{"formula": "ZrBr₄", "sg": "P2/c, monoclinic", "xc": "r²SCAN+D3(BJ)", "computed VBM–CBM gap [eV]": 3.1}